- amorphous SiO2 with 4.1 OH per nm², O atom (in a molecule with no bond to the surface; bonded to C; accepting an H bond from O) of intact adsorbed CF3COOH, coverage 0.69 per nm²: r2SCAN ΔSCF on r2SCAN+rVV10 geometries (remark: not checked against measurements; one small patch, and a learned potential made the glass; the surface is metastable, as it has a lower form) O 1s XPS chemical shift referenced to the O atom bonded to C in the free CF₃COOH molecule -0.69 eV, initial-state component of the O 1s binding energy shift with respect to O bound to C in gaseous CF₃COOH 0.32 eV, screening term in ΔEB(O 1s) relative to C-bound O in CF₃COOH(g) -1.01 eV